Calculated properties

When hexagonal NpCl3 (0001) [P6_3/m] (6.3 Å thin film) is calculated with HSEsol (remark: doubtful), the calculated band gap is 2.99 eV.
When monoclinic NiCo3Rh8Mo4 [Cm] is calculated with MACE-MPA-0 (machine-learned potential), the bulk modulus is 276 GPa.
When a neutral Ga-on-Mg antisite (next to 1 Ga, 10 Mg and 1 Mn) in hexagonal GaMnMg14 [P-6m2] (vs. pure elements, 48 atoms/cell) is calculated with LDA (remark: doubtful: it includes the strain energy of another functional's geometry), the defect formation energy is -0.16 eV.
We ran HSE06 on trigonal Zn2Ni3Mn (10-10) [P-3m1] (3.5 Å thin film) (remark: doubtful: it includes the strain energy of another functional's geometry) and found that its surface energy is 1.80 J/m².